Relaxed structures from a DFT study of these cases:
- a Ga dangling bond (backed by three N) with added Br near the interface of SiO2 on the polar faces of GaN
- a Ga dangling bond (backed by three N) near the interface of SiO2 on the polar faces of GaN

They can include metastable forms and reference structures, such as a clean host or a free molecule. Learned potentials proposed many of the starting structures, and made any amorphous part.

A periodic cell (BrGa79H5N75O73Si33, charge +2), relaxed in HSE06:
266
Lattice="11.4786 0 0 -0.4415 11.4701 0 0.483 -0.349 25.1699" pbc="T T T"
N 8.469 7.258 0.531
N 2.314 8.897 0.45
N 4.609 11.166 0.611
N 9.394 4.237 0.716
N 3.236 5.786 0.73
N 0.129 6.531 0.736
N 5.423 8.066 0.701
N 6.259 4.934 0.752
N 10.725 9.617 0.84
N 1.907 0.512 0.86
N 10.328 1.24 0.916
N 7.21 1.98 0.902
N 1.025 3.524 0.863
N 7.736 10.403 0.86
N 4.125 2.777 0.972
Ga 4.086 9.403 1.211
Ga 3.738 0.938 1.342
Ga 8.024 5.483 1.263
Ga 1.893 7.114 1.262
Ga 10.267 7.789 1.255
Ga 7.209 8.601 1.328
Ga 1.045 10.142 1.317
Ga 6.773 0.168 1.376
Ga 8.991 2.484 1.43
Ga 2.779 4.05 1.438
Ga 11.135 4.791 1.367
Ga 5.011 6.256 1.369
Ga 0.578 1.758 1.492
Ga 5.895 3.241 1.522
Ga 9.47 10.943 1.492
N 4.108 9.377 3.225
N 6.77 0.182 3.346
N 3.699 0.952 3.334
N 11.164 4.784 3.336
N 8.075 5.555 3.264
N 5.003 6.315 3.32
N 1.914 7.106 3.257
N 10.268 7.836 3.256
N 7.206 8.594 3.287
N 1.041 10.129 3.291
N 0.602 1.74 3.421
N 8.969 2.497 3.39
N 5.89 3.251 3.441
N 2.786 4.04 3.38
N 9.435 10.907 3.424
Ga 1.932 0.443 3.941
Ga 3.233 5.836 3.938
Ga 0.139 6.585 3.891
Ga 8.522 7.319 3.926
Ga 5.43 8.109 3.908
Ga 2.369 8.872 3.917
Ga 10.758 9.602 3.933
Ga 4.564 11.139 3.942
Ga 10.306 1.235 4.005
Ga 7.212 1.96 3.998
Ga 4.108 2.741 3.984
Ga 1.019 3.534 3.986
Ga 9.389 4.298 3.951
Ga 6.333 5.057 3.969
Ga 7.651 10.376 3.952
N 1.922 0.454 5.91
N 7.204 1.98 5.946
N 4.112 2.76 5.947
N 1.024 3.526 5.935
N 9.39 4.303 5.916
N 6.328 5.066 5.931
N 3.249 5.837 5.903
N 0.15 6.59 5.888
N 8.525 7.337 5.906
N 5.447 8.111 5.896
N 2.376 8.883 5.899
N 10.766 9.626 5.904
N 7.654 10.386 5.918
N 4.571 11.152 5.921
N 10.311 1.235 5.965
Ga 6.782 0.195 6.545
Ga 3.684 0.963 6.518
Ga 0.615 1.734 6.538
Ga 8.965 2.513 6.53
Ga 5.893 3.279 6.54
Ga 2.788 4.059 6.516
Ga 11.164 4.795 6.494
Ga 1.925 7.101 6.5
Ga 10.288 7.857 6.507
Ga 7.207 8.614 6.541
Ga 4.141 9.375 6.546
Ga 1.046 10.151 6.516
Ga 9.426 10.898 6.509
Ga 8.078 5.566 6.574
Ga 5.012 6.335 6.551
N 6.797 0.207 8.511
N 3.685 0.979 8.485
N 0.638 1.737 8.534
N 8.958 2.512 8.478
N 5.891 3.293 8.505
N 2.773 4.085 8.47
N 11.159 4.783 8.454
N 5.023 6.333 8.54
N 1.938 7.113 8.481
N 10.282 7.877 8.493
N 7.212 8.624 8.522
N 4.156 9.381 8.548
N 1.061 10.174 8.509
N 9.442 10.904 8.471
N 8.069 5.563 8.562
Ga 10.293 1.24 9.025
Ga 4.099 2.798 9.036
Ga 0.145 6.571 8.959
Ga 1.965 0.464 9.146
Ga 7.201 2.005 9.13
Ga 1.029 3.557 9.093
Ga 9.406 4.27 9.126
Ga 3.262 5.828 9.136
Ga 8.511 7.348 9.143
Ga 2.369 8.897 9.083
Ga 10.774 9.666 9.09
Ga 7.69 10.407 9.145
Ga 4.585 11.208 9.089
Ga 6.303 5.045 9.229
Ga 5.486 8.089 9.189
N 10.316 1.256 10.942
N 4.04 2.847 10.926
N 0.152 6.579 10.888
N 7.175 2.01 11.096
N 0.985 3.556 11.102
N 9.414 4.246 11.085
N 3.239 5.859 11.125
N 2.39 8.914 11.115
N 10.838 9.646 11.095
N 7.757 10.427 11.093
N 4.559 11.232 11.059
N 8.531 7.349 11.156
N 5.495 8.109 11.226
N 1.993 0.481 11.325
N 6.265 5.034 11.27
Ga 1.89 7.109 11.449
Ga 10.325 7.859 11.408
Ga 0.567 1.738 11.453
Ga 4.19 9.439 11.456
Ga 11.146 4.859 11.614
Ga 6.824 0.213 11.709
Ga 3.821 1.135 11.731
Ga 8.968 2.451 11.722
Ga 5.775 3.186 11.709
Ga 8.085 5.517 11.747
Ga 9.525 10.97 11.685
Ga 2.771 4.056 11.771
Ga 7.276 8.694 11.882
Ga 1.068 10.144 11.861
Ga 4.961 6.339 11.981
O 4.897 2.059 13.169
O 10.726 -0.09 13.316
H 2.724 3.978 13.295
O 8.941 1.849 13.428
O 11.083 5.665 13.395
O 6.06 11.153 13.38
O 8.428 5.335 13.496
Br 0.458 7.548 13.69
O 7.396 8.913 13.68
O 1.315 9.384 13.703
O 4.758 6.334 13.798
Si 9.726 0.742 14.313
Si 9.744 5.381 14.376
Si 6.935 10.284 14.421
Si 4.933 2.384 14.789
O 6.076 3.543 14.901
O 3.364 10.59 14.916
O 8.232 11.135 14.921
O 3.134 7.973 14.97
O 10.007 3.998 15.104
Si 2.342 9.359 15.063
Si 3.923 6.553 15.163
O 3.473 2.873 15.268
O 2.751 5.411 15.289
O 9.74 6.639 15.387
O 10.602 1.477 15.464
O 5.334 1.103 15.669
O 0.931 3.39 15.716
O 5.886 10.089 15.656
Si 2.442 3.939 15.925
Si 10.868 2.977 16.013
O 7.431 5.675 16.021
Si 4.592 11.012 15.952
Si 6.796 4.173 16.22
O 1.427 9.452 16.34
Si 8.553 6.781 16.487
O 4.773 6.631 16.561
O 8.177 8.351 16.647
O 7.881 3.127 16.773
O 10.416 9.775 16.856
O 5.625 4.317 17.326
O 4.067 10.765 17.45
O 10.335 3.092 17.549
O 2.64 4.044 17.492
Si 8.94 9.52 17.496
Si 0.383 9.522 17.568
O 7.981 10.803 17.692
Si 5.262 5.793 17.901
O 9.114 6.322 17.923
Si 8.794 3.02 18.119
O 0.461 8.109 18.354
O 0.805 10.757 18.528
O 6.604 6.28 18.708
O 8.499 1.645 18.882
Si 2.701 4.777 18.916
O 4.048 5.69 18.948
Si 4.754 -0.242 18.997
Si 7.898 0.155 19.006
O 9.327 9.085 19.008
O 6.307 0.151 19.098
O 8.36 4.212 19.137
O 1.418 5.73 19.134
Si 8.133 5.819 19.115
O 3.904 1.109 19.262
Si 0.956 7.203 19.611
O 2.767 3.562 19.946
O 3.894 9.995 19.975
Si 1.089 -0.225 20.082
Si 3.054 2.024 20.306
O 2.253 7.912 20.252
O 8.016 10.899 20.345
O 1.598 1.282 20.359
Si 9.352 10 20.356
O 8.591 6.49 20.498
O 10.572 11.053 20.454
O 11.215 7.015 20.674
Si 2.784 9.282 20.93
O 1.523 10.286 21.03
Si 9.756 7.269 21.316
O 9.464 8.854 21.465
O 3.937 2.174 21.645
O 5.356 0.069 22.335
O 3.219 8.909 22.451
Si 4.835 1.506 22.794
O 9.657 6.737 22.861
O 5.731 8.997 23.418
O 6.042 2.286 23.549
O 4.935 4.525 23.511
O 9.791 2.264 23.643
O 11.085 4.614 23.562
O 2.343 5.09 23.578
O 1.112 7.69 23.553
O 8.376 4.443 23.658
O 6.982 6.601 23.677
O 7.805 -0.213 23.828
O 1.138 1.219 23.753
O 4.285 6.958 23.827
Si 2.297 8.727 23.79
O 8.332 8.67 23.846
Ga 5.621 10.738 23.771
O 9.926 10.683 23.844
Ga 0.774 5.932 23.936
O 1.692 10.241 23.881
O 3.718 1.078 23.96
Ga 6.614 4.041 23.956
Si 8.533 7.085 23.964
Ga 10.871 0.926 24.102
Si 9.807 3.804 24.058
Si 3.792 5.429 24.099
Si 5.748 7.6 24.098
Si 2.336 0.318 24.269
Si 8.461 10.202 24.258
H 7.669 1.598 25.047
H 1.517 3.128 25.01
H 11.151 9.387 24.994
H 4.683 2.449 25.126

A periodic cell (BrGa79H5N75O73Si33, charge +1, net moment 1 μB), relaxed in HSE06:
266
Lattice="11.4786 0 0 -0.4415 11.4701 0 0.483 -0.349 25.1699" pbc="T T T"
N 8.455 7.239 0.515
N 2.297 8.88 0.451
N 4.588 11.144 0.611
N 9.374 4.218 0.711
N 3.217 5.767 0.727
N 0.113 6.513 0.73
N 5.406 8.043 0.699
N 6.241 4.915 0.753
N 10.706 9.597 0.834
N 7.715 10.379 0.849
N 1.886 0.493 0.858
N 10.306 1.222 0.914
N 7.188 1.958 0.903
N 1.004 3.505 0.858
N 4.103 2.757 0.971
Ga 4.068 9.38 1.22
Ga 3.717 0.917 1.347
Ga 8.005 5.468 1.263
Ga 1.874 7.094 1.268
Ga 10.248 7.77 1.254
Ga 7.192 8.577 1.326
Ga 1.024 10.123 1.321
Ga 6.753 0.144 1.379
Ga 8.968 2.466 1.432
Ga 2.757 4.031 1.44
Ga 11.115 4.774 1.365
Ga 4.99 6.235 1.375
Ga 0.557 1.739 1.494
Ga 5.872 3.22 1.525
Ga 9.448 10.922 1.489
N 10.242 7.812 3.249
N 4.082 9.352 3.227
N 6.743 0.157 3.343
N 3.674 0.929 3.332
N 11.137 4.762 3.327
N 8.047 5.535 3.259
N 4.975 6.293 3.321
N 1.889 7.082 3.256
N 7.179 8.571 3.283
N 1.015 10.105 3.287
N 0.576 1.717 3.417
N 8.94 2.477 3.387
N 5.86 3.231 3.441
N 2.759 4.018 3.376
N 9.407 10.881 3.417
Ga 1.907 0.417 3.947
Ga 3.205 5.811 3.949
Ga 0.111 6.561 3.898
Ga 8.497 7.299 3.93
Ga 5.404 8.085 3.92
Ga 2.341 8.848 3.928
Ga 10.732 9.578 3.937
Ga 10.278 1.209 4.004
Ga 7.18 1.936 3.998
Ga 4.077 2.718 3.995
Ga 0.992 3.513 3.988
Ga 9.363 4.279 3.952
Ga 6.305 5.036 3.976
Ga 7.624 10.351 3.958
Ga 4.536 11.116 3.951
N 1.893 0.423 5.904
N 7.161 1.952 5.938
N 0.991 3.502 5.925
N 9.357 4.286 5.909
N 6.292 5.044 5.931
N 3.213 5.807 5.907
N 0.116 6.562 5.883
N 8.495 7.318 5.902
N 5.415 8.085 5.904
N 2.343 8.856 5.902
N 10.737 9.596 5.898
N 7.619 10.359 5.919
N 4.536 11.125 5.924
N 10.275 1.205 5.953
N 4.072 2.735 5.951
Ga 3.647 0.935 6.538
Ga 0.585 1.707 6.532
Ga 8.926 2.49 6.512
Ga 5.853 3.255 6.546
Ga 2.745 4.033 6.542
Ga 11.135 4.768 6.508
Ga 1.887 7.072 6.513
Ga 10.259 7.83 6.523
Ga 1.012 10.126 6.537
Ga 9.397 10.865 6.511
Ga 6.745 0.168 6.555
Ga 8.042 5.55 6.578
Ga 4.971 6.308 6.569
Ga 7.177 8.586 6.558
Ga 4.105 9.349 6.561
N 8.906 2.491 8.441
N 6.754 0.179 8.52
N 3.646 0.949 8.498
N 0.598 1.698 8.491
N 5.845 3.27 8.502
N 2.719 4.052 8.492
N 11.128 4.746 8.457
N 1.892 7.078 8.475
N 10.251 7.847 8.496
N 7.181 8.594 8.536
N 1.022 10.146 8.517
N 9.41 10.864 8.463
N 8.023 5.555 8.552
N 4.967 6.306 8.553
N 4.116 9.353 8.555
Ga 10.256 1.222 8.979
Ga 0.108 6.536 8.996
Ga 7.161 1.986 9.124
Ga 4.054 2.772 9.052
Ga 0.973 3.486 9.137
Ga 9.357 4.249 9.096
Ga 2.321 8.853 9.1
Ga 10.743 9.628 9.122
Ga 7.66 10.382 9.148
Ga 4.541 11.177 9.113
Ga 1.911 0.449 9.187
Ga 6.262 5.023 9.234
Ga 3.2 5.802 9.174
Ga 8.495 7.326 9.18
Ga 5.448 8.061 9.198
N 10.226 1.246 10.859
N 3.998 2.823 10.941
N 0.105 6.526 10.908
N 9.339 4.23 11.023
N 7.123 1.995 11.084
N 0.913 3.44 11.127
N 2.345 8.857 11.091
N 10.81 9.625 11.137
N 7.731 10.408 11.101
N 4.525 11.19 11.104
N 3.17 5.826 11.16
N 8.517 7.33 11.193
N 5.463 8.085 11.228
N 1.95 0.469 11.258
N 6.22 5.011 11.258
Ga 10.33 7.818 11.537
Ga 4.124 9.385 11.459
Ga 0.437 1.614 11.643
Ga 11.088 4.771 11.598
Ga 1.812 7.076 11.569
Ga 9.519 10.984 11.625
Ga 6.792 0.2 11.698
Ga 3.763 1.109 11.73
Ga 8.918 2.453 11.665
Ga 5.727 3.168 11.724
Ga 2.686 4.005 11.784
Ga 8.045 5.486 11.752
Ga 7.249 8.67 11.883
Ga 1.086 10.146 11.879
Ga 4.914 6.306 11.97
O 11.002 0.314 13.124
O 4.865 2.077 13.199
H 2.651 3.926 13.31
O 6.665 -0.1 13.444
O 9.053 2.014 13.423
O 10.999 5.302 13.361
O 8.335 5.216 13.5
Br 0.438 7.569 13.707
O 7.351 8.971 13.671
O 1.551 9.84 13.651
O 4.793 6.326 13.791
Si 9.898 0.908 14.23
Si 9.69 5.283 14.335
Si 7.085 10.402 14.389
O 8.541 11.112 14.683
Si 4.931 2.437 14.812
O 3.181 8.055 14.828
O 6.082 3.592 14.904
Si 2.456 9.496 14.968
O 3.607 10.62 14.96
Si 3.935 6.636 15.122
O 3.468 2.945 15.282
O 9.88 4.033 15.299
O 2.76 5.501 15.29
O 9.702 6.635 15.252
O 10.69 1.555 15.478
O 6.151 10.305 15.723
O 5.368 1.215 15.758
O 0.915 3.527 15.76
Si 2.449 4.033 15.923
O 7.427 5.728 16.025
Si 4.765 11.095 16.004
Si 10.877 3.054 16.082
Si 6.801 4.222 16.221
O 1.567 9.515 16.291
Si 8.6 6.811 16.423
O 4.781 6.743 16.531
O 8.291 8.4 16.623
O 7.849 3.166 16.835
O 10.543 9.801 16.85
O 5.614 4.407 17.308
O 2.677 4.123 17.489
Si 0.531 9.546 17.517
Si 9.067 9.55 17.488
O 4.225 10.771 17.485
O 10.351 3.091 17.625
O 8.145 10.867 17.7
Si 5.289 5.899 17.858
O 9.162 6.341 17.863
Si 8.796 3.071 18.156
O 0.58 8.128 18.313
O 0.946 10.765 18.508
O 6.643 6.373 18.661
O 8.518 1.702 18.938
Si 2.78 4.836 18.914
O 4.09 5.8 18.928
Si 4.87 -0.249 19.033
Si 8.01 0.18 19.021
O 9.428 9.099 19.004
O 6.425 0.121 19.149
Si 8.166 5.892 19.068
O 8.373 4.283 19.155
O 1.48 5.752 19.188
O 4.026 1.108 19.297
Si 1.012 7.239 19.606
O 2.924 3.604 19.92
Si 1.202 -0.179 20.041
O 3.996 9.983 20.002
O 1.672 1.349 20.276
Si 3.147 2.057 20.283
O 2.279 7.967 20.284
Si 9.468 10.023 20.346
O 8.62 6.58 20.446
O 8.142 10.929 20.355
O 10.69 11.073 20.419
O 11.248 7.047 20.644
Si 2.853 9.321 20.953
O 1.646 10.39 21.037
Si 9.794 7.304 21.296
O 9.56 8.894 21.475
O 3.959 2.189 21.666
O 5.353 0.056 22.344
O 3.24 8.928 22.484
Si 4.833 1.491 22.811
O 9.651 6.733 22.828
O 5.737 8.976 23.42
O 4.924 4.506 23.511
O 1.118 7.668 23.536
O 6.035 2.265 23.579
O 9.781 2.254 23.632
O 11.067 4.607 23.56
O 2.333 5.068 23.573
O 1.122 1.205 23.75
O 8.363 4.433 23.651
O 6.975 6.586 23.668
O 7.789 -0.229 23.824
O 4.277 6.937 23.821
Si 2.288 8.717 23.797
O 8.335 8.655 23.821
Ga 5.606 10.715 23.781
O 9.911 10.674 23.842
Ga 0.767 5.915 23.936
Si 8.529 7.07 23.941
O 1.655 10.221 23.884
O 3.701 1.052 23.958
Ga 6.602 4.026 23.965
Ga 10.854 0.915 24.104
Si 9.792 3.792 24.055
Si 3.78 5.409 24.098
Si 5.738 7.579 24.098
Si 8.446 10.185 24.249
Si 2.316 0.299 24.268
H 7.641 1.577 25.048
H 1.497 3.105 25.006
H 11.134 9.37 24.989
H 4.665 2.429 25.127

A periodic cell (BrGa79H5N75O73Si33), relaxed in HSE06:
266
Lattice="11.4786 0 0 -0.4415 11.4701 0 0.483 -0.349 25.1699" pbc="T T T"
N 2.262 8.876 0.438
N 8.43 7.239 0.496
N 4.555 11.135 0.6
N 9.337 4.215 0.701
N 6.211 4.911 0.746
N 3.187 5.763 0.715
N 0.08 6.508 0.718
N 5.38 8.033 0.683
N 10.669 9.592 0.824
N 7.679 10.37 0.823
N 1.842 0.481 0.852
N 10.267 1.222 0.907
N 7.149 1.953 0.897
N 0.969 3.5 0.851
N 4.066 2.756 0.972
Ga 10.214 7.764 1.249
Ga 4.036 9.37 1.211
Ga 3.678 0.912 1.336
Ga 7.972 5.47 1.259
Ga 1.841 7.087 1.262
Ga 7.162 8.57 1.315
Ga 0.985 10.114 1.32
Ga 6.719 0.136 1.373
Ga 8.926 2.464 1.43
Ga 2.72 4.029 1.442
Ga 11.078 4.768 1.361
Ga 4.957 6.23 1.372
Ga 0.519 1.734 1.492
Ga 5.836 3.217 1.528
Ga 9.407 10.917 1.478
N 1.844 7.069 3.244
N 10.193 7.802 3.236
N 4.037 9.342 3.212
N 6.695 0.15 3.331
N 3.629 0.922 3.317
N 11.089 4.753 3.316
N 7.999 5.53 3.251
N 4.929 6.284 3.313
N 7.132 8.564 3.266
N 0.968 10.095 3.278
N 0.528 1.711 3.409
N 8.889 2.473 3.38
N 5.813 3.226 3.439
N 2.713 4.01 3.374
N 9.354 10.876 3.402
Ga 1.862 0.412 3.941
Ga 0.063 6.552 3.894
Ga 8.444 7.293 3.931
Ga 5.358 8.076 3.918
Ga 2.295 8.835 3.921
Ga 10.679 9.57 3.926
Ga 4.486 11.108 3.946
Ga 10.228 1.205 3.997
Ga 7.13 1.928 4.002
Ga 4.03 2.707 3.999
Ga 0.943 3.507 3.991
Ga 9.314 4.274 3.954
Ga 6.257 5.029 3.986
Ga 3.162 5.801 3.957
Ga 7.569 10.342 3.957
N 1.839 0.418 5.887
N 10.214 1.202 5.936
N 7.1 1.943 5.937
N 0.934 3.495 5.922
N 9.3 4.28 5.904
N 6.232 5.035 5.937
N 3.163 5.792 5.91
N 0.055 6.549 5.867
N 8.425 7.31 5.893
N 5.355 8.072 5.891
N 2.285 8.835 5.883
N 10.669 9.586 5.875
N 7.546 10.346 5.909
N 4.474 11.115 5.908
N 4.018 2.718 5.951
Ga 0.525 1.695 6.53
Ga 8.864 2.485 6.516
Ga 2.691 4.014 6.549
Ga 11.077 4.76 6.52
Ga 1.823 7.051 6.512
Ga 10.193 7.816 6.511
Ga 0.951 10.114 6.506
Ga 9.324 10.86 6.492
Ga 6.675 0.158 6.566
Ga 3.59 0.918 6.553
Ga 5.794 3.247 6.564
Ga 7.984 5.543 6.591
Ga 4.918 6.306 6.595
Ga 7.105 8.575 6.579
Ga 4.047 9.338 6.556
N 8.834 2.49 8.437
N 9.315 10.865 8.423
N 6.667 0.169 8.523
N 3.58 0.923 8.51
N 0.528 1.683 8.478
N 5.778 3.265 8.517
N 2.662 4.021 8.494
N 11.066 4.736 8.464
N 1.816 7.04 8.465
N 10.168 7.829 8.462
N 4.039 9.341 8.52
N 0.948 10.129 8.453
N 7.961 5.548 8.554
N 4.91 6.311 8.58
N 7.081 8.582 8.553
Ga 10.182 1.211 8.965
Ga 0.014 6.536 9.015
Ga 7.093 1.971 9.138
Ga 3.994 2.744 9.076
Ga 0.908 3.465 9.149
Ga 9.294 4.245 9.117
Ga 2.247 8.841 9.056
Ga 10.66 9.622 9.062
Ga 7.577 10.373 9.146
Ga 1.827 0.409 9.179
Ga 3.146 5.769 9.163
Ga 8.417 7.327 9.2
Ga 4.463 11.129 9.158
Ga 6.21 5.019 9.263
Ga 5.332 8.089 9.283
N 10.15 1.245 10.839
N -0.003 6.539 10.941
N 3.941 2.786 10.973
N 9.285 4.228 11.038
N 2.216 8.797 10.98
N 10.7 9.654 10.991
N 7.065 1.977 11.09
N 0.857 3.412 11.122
N 7.639 10.403 11.094
N 4.442 11.145 11.136
N 1.861 0.398 11.228
N 3.114 5.777 11.161
N 8.423 7.34 11.184
N 6.181 5.003 11.285
N 5.296 8.137 11.315
Ga 1.743 7.033 11.403
Ga 0.375 1.576 11.643
Ga 11.04 4.757 11.645
Ga 10.233 7.87 11.616
Ga 9.447 10.973 11.552
Ga 6.701 0.183 11.716
Ga 3.66 1.046 11.664
Ga 8.861 2.448 11.661
Ga 5.678 3.151 11.763
Ga 2.617 3.966 11.81
Ga 8.016 5.499 11.8
Ga 3.859 9.417 11.784
Ga 7.139 8.667 11.887
Ga 0.987 10.032 11.882
Ga 4.863 6.307 11.974
O 11.068 0.38 13.077
O 4.956 2.124 13.247
H 2.607 3.865 13.336
O 2.505 9.846 13.279
O 9.083 2.046 13.423
O 11.14 5.279 13.37
O 6.689 -0.096 13.475
O 8.467 5.324 13.529
Br 11.278 8.497 13.686
O 7.343 8.967 13.673
O 4.839 6.261 13.798
Si 9.956 0.938 14.192
Si 9.856 5.309 14.331
Si 7.161 10.411 14.377
O 8.64 11.099 14.589
Si 5.064 2.453 14.851
Si 2.738 9.495 14.893
O 6.203 3.623 14.956
O 3.304 7.999 14.954
Si 4.037 6.569 15.159
O 3.825 10.613 15.19
O 3.591 2.917 15.34
O 9.969 4.039 15.305
O 2.851 5.46 15.342
O 9.868 6.609 15.328
O 10.734 1.553 15.467
O 5.546 1.264 15.829
O 1.019 3.47 15.769
O 6.367 10.365 15.799
Si 2.543 3.988 15.95
O 1.542 9.606 15.986
Si 10.963 3.049 16.069
O 7.563 5.711 16.099
Si 4.996 11.15 16.136
Si 6.94 4.205 16.277
O 4.928 6.671 16.54
Si 8.745 6.795 16.459
O 8.41 8.388 16.643
O 7.979 3.132 16.883
O 10.62 9.853 16.87
O 5.768 4.366 17.39
Si 0.669 9.581 17.36
O 2.764 4.079 17.523
Si 9.159 9.543 17.515
O 10.485 3.095 17.632
O 4.507 10.825 17.63
O 8.242 10.86 17.784
Si 5.424 5.868 17.888
O 9.293 6.358 17.918
Si 8.944 3.071 18.19
O 0.756 8.169 18.188
O 1.168 10.771 18.365
O 6.758 6.366 18.71
Si 2.881 4.854 18.911
O 4.198 5.803 18.932
O 8.713 1.71 19.003
O 9.516 9.049 19.02
Si 8.177 0.202 19.118
O 1.592 5.797 19.143
Si 8.287 5.895 19.101
Si 5.067 -0.204 19.176
O 8.512 4.288 19.186
O 6.604 0.204 19.36
O 4.188 1.139 19.398
Si 1.117 7.291 19.524
Si 1.361 -0.16 19.888
O 3.029 3.655 19.958
O 1.753 1.391 20.122
O 4.173 9.988 20.085
O 2.362 8.031 20.235
Si 3.219 2.095 20.287
Si 9.635 10.003 20.332
O 10.858 11.043 20.254
O 8.333 10.933 20.43
O 8.723 6.594 20.483
O 11.349 7.079 20.567
Si 2.952 9.355 20.95
O 1.794 10.478 20.954
Si 9.92 7.317 21.296
O 9.757 8.914 21.496
O 3.904 2.206 21.738
O 5.327 0.066 22.356
O 3.235 8.938 22.497
Si 4.804 1.492 22.846
O 9.719 6.751 22.837
O 5.737 8.97 23.408
O 4.906 4.501 23.503
O 1.101 7.66 23.512
O 6.012 2.261 23.608
O 9.746 2.252 23.62
O 8.343 4.439 23.631
O 11.056 4.583 23.557
O 2.313 5.072 23.558
O 6.983 6.593 23.643
O 1.095 1.209 23.743
O 7.764 -0.231 23.803
O 4.274 6.928 23.804
Si 2.257 8.719 23.789
O 8.345 8.659 23.771
Ga 5.582 10.705 23.783
O 9.889 10.684 23.832
Ga 0.743 5.909 23.93
Si 8.543 7.075 23.912
O 1.611 10.219 23.859
O 3.678 1.029 23.987
Si 9.765 3.788 24.049
Ga 6.584 4.029 23.968
Ga 10.826 0.923 24.103
Si 3.761 5.407 24.088
Si 5.734 7.57 24.082
Si 8.424 10.184 24.224
Si 2.278 0.29 24.266
H 7.596 1.576 25.043
H 1.464 3.1 24.999
H 11.099 9.365 24.979
H 4.635 2.439 25.13
